Calculated properties

| compound | space group | system | functional | remark | result |
|---|---|---|---|---|---|
| Ni2ZnGe | Fm-3m | neutral Ge vacancy, 32-atom cell | GGA-PBEsol | - | DOS within ~0.4 eV of E_F 0.544 states/eV per atom |
| Li8Se3SO16 | P1 | - | GGA-PBE | doubtful: it includes the strain energy of another functional's geometry | heat of formation -1.3 eV per atom |
| AgAl5 | C2/m | (100) surface plane, 7.0 Å thick film | WC | doubtful: it includes the strain energy of another functional's geometry | specific surface energy 1.0 J m-2 |
| Si2CGe | P3m1 | (11-20) surface plane, 6.9 Å thick film | PBE+D3(BJ) | - | CBM depth below vacuum 4.4 eV |
| Pb4TeSe3 | Pm-3m | - | GFN1-xTB (tight binding) | - | formation energy referenced to the Fm-3m phases of PbSe and PbTe 45.79 meV/atom |
| Li3AgBe4P4 | I4mm | - | GGA-PBE | - | formation energy referenced to the P4/nmm phases of LiBeP and AgBeP -5.540 meV/atom |
| HfPt2Se3S2Te | Cm | - | optB88-vdW | - | average volume per atom 24 Å³ per atom |
| MnP-type palladium monosilicide | Pnma | (010) surface plane, 5.2 Å thick film | r²SCAN | doubtful: it includes the strain energy of another functional's geometry | specific surface energy 1.4 J m-2 |
| NbMoS3Se | P3m1 | - | optB88-vdW | doubtful: it includes the strain energy of another functional's geometry | heat of formation -1.1 eV per atom |
| Si2GeO6 | C222 | - | GGA-PBEsol | doubtful: it includes the strain energy of another functional's geometry | formation energy referenced to the P6222 phases of SiO2 and GeO2 4.037 meV/atom |
| Al3PAs2 | P3m1 | under +1.2% of biaxial strain in the (0001) plane ({111} on the underlying cubic axes) | LAK | - | calculated largest gap near E_F 2.129 eV; calculated occupied-unoccupied gap 2.129 eV |
| Sr2HfNbO6 | P21/c | - | HSE | - | calculated VBM–CBM gap 0.0 eV |